Formula & Space group & Case & experiment & Method & Remark & Theoretical largest Eg near the Fermi energy [eV] & Theoretical E_LUMO − E_HOMO [eV] & net spin magnetic moment per cell [Bohr magnetons] & Highest spin magnetic moment among all atomic sites [Bohr magnetons] \\
\hline
YSc5AlN7 & Cm, monoclinic & neutral Sc vacancy (site 2 of 5), supercell of 28 atoms & - & RS-DDH & doubtful: the moment doesn't fit the electron count, so bands are partly filled on this k-mesh & 0.696 & 0.000 & 2.25 & 0.556 \\
chalcopyrite cadmium silicon arsenide & - & Au-for-Cd substitution, 1 out of 10 & undoped CdSiAs2 (chalcopyrite, I-42d): band gap = 1.6 eV (298 K) & r²SCANh & doubtful: the run may have ended in a false, metastable or unconverged electronic or spin state & 0.978 & 0.000 & 0.250 & 0.042 \\